Computed values

Within r2SCAN, polar orthorhombic (Pca21) Hf0.5Zr0.5O2 with Sr on 6.25% of the cation sites and compensating vacancies on 3.12% of the O sites (stress-free, one quasi-random Hf15Zr15Sr2O62 cell) (remark: not checked against measurements) is found to have a direction-averaged optical permittivity of 4.75.
the reaction Ru(EtCp)2* → Ru(cyclo[C(CH2CH3)CCHCHCH])(EtCp)* + H* on Ru(10-15) was studied in optB88-vdW//rev-vdW-DF2 (remark: the same calculation in rev-vdW-DF2 missed its lab check; the barrier may be too low, as DFT didn't follow the whole path), where its intrinsic activation energy of the surface step, from the adsorbed reactant equals 0.45 eV and its apparent activation energy relative to the gas-phase reactant equals -2.41 eV.